When the reaction Ir(C2H4)2(acac)* → Ir(C2H4)(acac)* + C2H4* on Ir(111) precovered with 15.5 Zn per nm² (1.61 nm² cell, acac: acetylacetonate) is calculated with harmonic transition-state theory on RPBE//rev-vdW-DF2 (remark: may be too fast, as any rise to the separated fragments isn't counted; the reactant is unbound in this method, so this means little), the decadic logarithm of the forward rate coefficient in s⁻¹ at 200 °C is -0.8, the decadic logarithm of the forward rate coefficient in s⁻¹ at 300 °C is 1.9 and the decadic logarithm of the forward rate coefficient in s⁻¹ at 400 °C is 3.8.
We ran harmonic transition-state theory on optB88-vdW//rev-vdW-DF2 on the reaction Ti(N(CH3)2)2Cl2* + SiH3* → Ti(N(CH3)2)2Cl* + SiH3Cl* on Si-terminated C49-TiSi2(021) (axes a < c < b) (remark: the same calculation in rev-vdW-DF2 missed its lab check on barriers) and found that its log10 of the forward reaction rate per site in s⁻¹ at unit coverages and 200 °C is 1.4, its log10 of the forward reaction rate per site in s⁻¹ at unit coverages and 300 °C is 3.3, its log10 of the forward reaction rate per site in s⁻¹ at unit coverages and 400 °C is 4.7 and its lg(k_rev/s⁻¹) at 300 °C, site-normalised, unit coverages is 10.4.
We ran harmonic transition-state theory on r²SCAN+rVV10//rev-vdW-DF2 on the reaction Ru(dmbd)(CO)3* → Ru(CH3C(CH2)C(CH2)CH2)(CO)3* + H* on Ru(10-15) precovered with 5.9 CO per nm² (1.69 nm² cell, dmbd: 2,3-dimethylbutadiene) (remark: the same calculation in rev-vdW-DF2 missed its lab check on clean surfaces' barriers; may be too fast, as any rise to the separated fragments isn't counted) and found that its decadic logarithm of the forward rate coefficient in s⁻¹ at 200 °C is 9.9, its decadic logarithm of the forward rate coefficient in s⁻¹ at 300 °C is 10.4 and its decadic logarithm of the forward rate coefficient in s⁻¹ at 400 °C is 10.7.
When the reaction N2H4* → 2 NH2* on Rh(211) precovered with 1.7 (EtCp) per nm² (1.78 nm² cell) is calculated with harmonic transition-state theory on optB88-vdW//rev-vdW-DF2 (remark: the same calculation in rev-vdW-DF2 missed its lab check on clean surfaces' barriers), the decadic logarithm of the forward rate coefficient in s⁻¹ at 200 °C is 11.6, the decadic logarithm of the forward rate coefficient in s⁻¹ at 300 °C is 11.9, the decadic logarithm of the forward rate coefficient in s⁻¹ at 400 °C is 12.2 and the lg(k_rev/s⁻¹) at 300 °C, site-normalised, unit coverages is -8.8.
When the reaction Al(C2H5)3* → Al(C2H5)2* + C2H5* on Al/Co-terminated CoAl(110) precovered with 4.4 Cl per nm² (lateral cell area: 0.91 nm²) is calculated with harmonic transition-state theory on r²SCAN+rVV10//rev-vdW-DF2 (remark: the same calculation in rev-vdW-DF2 missed its lab check on clean surfaces' barriers; the layer rearranges into a higher form than its reference, and a lower one may exist; an adsorbed state may be short-lived; it may split as it lands; the saddle has no imaginary mode on a rigid slab; the slab's lower magnetic state isn't used; may be too fast, as any rise to the separated fragments isn't counted), the decadic logarithm of the forward rate coefficient in s⁻¹ at 200 °C is 10.2, the decadic logarithm of the forward rate coefficient in s⁻¹ at 300 °C is 10.6 and the decadic logarithm of the forward rate coefficient in s⁻¹ at 400 °C is 10.8.
We ran harmonic transition-state theory on rev-vdW-DF2 on SiH2I2* dissociation to SiHI2* + H* on the (112) face of Si-terminated tetragonal MoSi2 carrying 9.7 CO per nm² (lateral cell area: 1.24 nm²) (remark: this method missed its lab check on clean surfaces' barriers; the surface itself rearranges; the layer rearranges into a lower form than its reference; an adsorbed state may be short-lived; the layer has a lower arrangement that the search missed; counts from the reactant's rearranged layer; the top may be too high, as its layer is in a higher form than the reactant's; may include a further rebuilding of the surface) and found that its decadic logarithm of the forward rate coefficient in s⁻¹ at 200 °C is -26.2, its decadic logarithm of the forward rate coefficient in s⁻¹ at 300 °C is -19.3 and its decadic logarithm of the forward rate coefficient in s⁻¹ at 400 °C is -14.4.
We ran harmonic transition-state theory on rev-vdW-DF2 on *Co(CH3C(O)CC(CH3)O)(acac) → *Co(acac) + *CH3C(O)CC(CH3)O over CoSi2(110) (Co/Si termination, acac = acetylacetonate) (acac: acetylacetonate) (remark: this method missed its lab check on barriers; the barrier may be too low, as DFT didn't follow the whole path; the barrier may be far too high, as the path may not begin at the reactant's lowest pose) and found that its decadic logarithm of the forward rate coefficient in s⁻¹ at 200 °C is 6.7, its decadic logarithm of the forward rate coefficient in s⁻¹ at 300 °C is 7.6 and its decadic logarithm of the forward rate coefficient in s⁻¹ at 400 °C is 8.3.
When the reaction Ni(iPr-amd)2* + H* → Ni(iPr-amd)* + HiPr-amd* on Al-terminated NiAl(100) (HiPr-amd: N,N'-diisopropylacetamidine, iPr-amd: N,N'-diisopropylacetamidinate) is calculated with harmonic transition-state theory on rev-vdW-DF2 (remark: this method missed its lab check on barriers; an adsorbed state has a lower form, perhaps behind a barrier; the path may rise further; a lower minimum lies just before the saddle; only an estimate, as no saddle converged), the log10 of the forward reaction rate per site in s⁻¹ at unit coverages and 200 °C is 13.0, the log10 of the forward reaction rate per site in s⁻¹ at unit coverages and 300 °C is 13.1 and the log10 of the forward reaction rate per site in s⁻¹ at unit coverages and 400 °C is 13.1.
When the reaction CH3CH2C* → CH3CHC* + H* on Al-terminated D023-ZrAl3(110) is calculated with harmonic transition-state theory on RPBE//rev-vdW-DF2, the decadic logarithm of the forward rate coefficient in s⁻¹ at 200 °C is 5.8, the decadic logarithm of the forward rate coefficient in s⁻¹ at 300 °C is 6.9, the decadic logarithm of the forward rate coefficient in s⁻¹ at 400 °C is 7.7 and the lg(k_rev/s⁻¹) at 300 °C, site-normalised, unit coverages is 8.3.
We ran harmonic transition-state theory on RPBE//rev-vdW-DF2 on the dissociation of adsorbed SiClCH3 into adsorbed SiCH3 and Cl on the Si/Ti-terminated Ti5Si3(0001) surface (remark: the program warned about an electronic state; the barrier may be too low, as DFT didn't follow the whole path; the saddle is mainly another motion than the bond's breaking) and found that its decadic logarithm of the forward rate coefficient in s⁻¹ at 200 °C is 12.6, its decadic logarithm of the forward rate coefficient in s⁻¹ at 300 °C is 12.8, its decadic logarithm of the forward rate coefficient in s⁻¹ at 400 °C is 12.9 and its lg(k_rev/s⁻¹) at 300 °C, site-normalised, unit coverages is 5.0.
We ran harmonic transition-state theory on rev-vdW-DF2 on the reaction MoO(CH2CHCH2)* → Mo(CH2CHCH2)* + O* on Mo(111) (remark: this method missed its lab check on barriers) and found that its decadic logarithm of the forward rate coefficient in s⁻¹ at 200 °C is 5.3, its decadic logarithm of the forward rate coefficient in s⁻¹ at 300 °C is 6.8, its decadic logarithm of the forward rate coefficient in s⁻¹ at 400 °C is 7.8 and its lg(k_rev/s⁻¹) at 300 °C, site-normalised, unit coverages is 7.8.
We ran harmonic transition-state theory on rev-vdW-DF2 on the dissociation of adsorbed Ru(OH) into adsorbed RuO and H on the Al/Ru-terminated RuAl(110) surface (remark: this method missed its lab check on barriers) and found that its decadic logarithm of the forward rate coefficient in s⁻¹ at 200 °C is 2.1, its decadic logarithm of the forward rate coefficient in s⁻¹ at 300 °C is 3.8, its decadic logarithm of the forward rate coefficient in s⁻¹ at 400 °C is 5.0 and its lg(k_rev/s⁻¹) at 300 °C, site-normalised, unit coverages is 3.5.